DFT results

Compound	System	Theory	Remark	Result
amorphous Ga2O3	O atom (bonded to 3 Ga; 2.97 Å from the defect) at interstitial H (charge -1; as a hydroxyl; nearest metals Ga at 2.3 Å, Ga at 2.5 Å, Ga at 2.6 Å, Ga at 2.9 Å and Ga at 3.2 Å)	DFT-r2SCAN	not checked against measurements; a learned potential made the glass; metals trap two of the electrons, and in HSE06 such forms are almost never as stable as charge +1; includes a lasting rearrangement of the glass; without the cell's charged background, about 0.2 eV higher per unit of positive charge; with the core hole its sign may differ	initial-state O 1s binding-energy shift (relative to its element's mean in the defect-free film) -0.06 eV; initial-state O 1s binding-energy shift (relative to the same atom without the defect) 0.30 eV
one Au atom on free-standing monolayer h-BN with a single B vacancy whose 3 rim atoms are replaced by O	at the transition state for passing through	r²SCAN+rVV10	-	deformation energy of the sheet 6.50 eV